First-principles data

Crystal & Symmetry & Functional & Remark & Result & measured \\
\hline
iron(II) molybdate & #113 & r²SCAN+U & - & bulk modulus B 217 GPa & - \\
MnAcN2 & #64 & r²SCAN & - & maximum local moment m_max 2.71 μB; Js 0.00 T; magnitude of the spin polarisation of the Fermi-level density of states 0.00 %; energy by which FM order is favored over the best competing order -293 meV per magnetic atom & - \\
trivanadium pentoxide & #63 & r²SCAN+U & - & enthalpy of formation -2.51 eV atom⁻¹ & V3O5 (P2/c): formation enthalpy -465 kcal/mol (298 K) \\
LiMnAs & F-43m & r²SCAN & - & enthalpy of formation -0.66 eV atom⁻¹ & - \\
NiTi5N & #129 & r²SCAN & - & theoretical density 5.31 g cm⁻³; energy relative to competing phases 70 meV/atom; cohesive energy of the solid 5.38 eV atom⁻¹; total DOS at the Fermi energy 0.71 per eV per atom & - \\
Cu2W5V3 & #129 & r²SCAN & - & cell volume per atom 14.2 Å³ per atom & - \\
Hf2MnCaSe6 & #149 & r²SCAN & - & enthalpy of formation -1.54 eV atom⁻¹ & - \\
Pt3TiSb5 & #1 & r²SCAN+rVV10 & - & magnetic moment 0.00 μB/atom & - \\
Tc4MoLa5LiKO18 & #7 & HSE & the magnetic order is undecided & magnetic moment 0.10 μB/atom & - \\
AlZnCuSe3 & #20 & r²SCAN & - & magnetic moment 0.00 μB/atom & - \\
Ag2SeO2 & #166 & r²SCAN & - & enthalpy of formation -0.44 eV atom⁻¹ & - \\
HgGeMoBr6 & #2 & r²SCAN+rVV10 & - & cell volume per atom 32.9 Å³ per atom & - \\
Ag2CuHf & #59 & r²SCAN & - & cell volume per atom 16.8 Å³ per atom & - \\
WMo2N & P-1 & r²SCAN & - & cell volume per atom 13.0 Å³ per atom & - \\
ordered Th7Hf3.5Ti0.5O22 & #1 & HSE & - & calculated minimum direct band gap 5.20 eV & - \\
InNiO3 & #146 & r²SCAN+U & - & enthalpy of formation -1.39 eV atom⁻¹ & - \\